Calculated properties

MACE-MPA-0 (machine-learned potential) gives a neutral copper vacancy (site 1 of 4) in SnIn3Cu8 (Cm, no. 8) (36-atom supercell, referenced to the pure elements) a formation energy of 0.64 eV. EAM (force field) gives the (110) surface plane of Al2CuNi (Fm-3m, no. 225) (6.2 Å thick) a surface energy of 1.25 J/m2. HSEsol predicts that a film, in (100) orientation, of In4RbI5 (parent-cubic {310} orientation, with a thickness of about 11 Å) has an ionization potential of 4.95 eV. r²SCAN gives the (010) surface of Na4GaI5 (C2/m) (9.1 Å film) an electron affinity of 2.00 eV. optB86b-vdW+SOC predicts that a substitutional molybdenum impurity at the silicon site in CdI2-type SiS2 (substitution level 1/9) has a calculated gap between filled and empty levels of 0.000 eV. HSE gives the (001) surface of Hf2Nb2C3 (C2/m) (16.0 Å film) a density of states within about 0.2 eV of the Fermi level of 0.340 states/eV per atom. HSE predicts that AuRh2Y5 (Fmmm, no. 69) has a density of states within about 0.4 eV of the Fermi level of 0.672 states/eV per atom. GGA-PBEsol gives the (100) surface plane of Ni2Hf2Mg (P4/mbm, no. 127) (3.6 Å thick) a work function of 3.66 eV. TASK gives the (100) surface plane of AlZnZr2 (I4/mmm, no. 139) (4.3 Å thick) a work function of 3.19 eV. r²SCAN gives Cr3Ta4 (P6/mmm, no. 191) a density of states within about 0.4 eV of the Fermi level of 0.759 states/eV per atom. GGA-PBEsol gives a substitutional indium impurity at the silicon site in Ni2HfSi2 (I4/mmm, no. 139) (substitution level 1/10) a substitution energy of 2.63 eV. HSE gives the (010) surface plane of BiAuBaSe3 (P21/m, no. 11) (6.4 Å thick) (remark: doubtful: it includes the strain energy of another functional's geometry) a surface energy of 0.43 J/m2. r²SCAN gives GaPt2Zr2Sb (I-42d, no. 122) a volume of 20.7 Å³/atom. HISS predicts that the (110) surface of Nb8Au (I4/mmm) (20.5 Å film) has a work function of 4.53 eV. r²SCAN gives the (100) surface of TiAgIn (C2/m) (14.3 Å film) a magnetic moment of 0.41 μB/atom. r²SCAN predicts that a neutral Se vacancy (site 3 of 3) in Mo2Se3Te (R3m) (24-atom cell, from the pure elements) (remark: doubtful: it includes the strain energy of another functional's geometry) has a formation energy of 3.26 eV.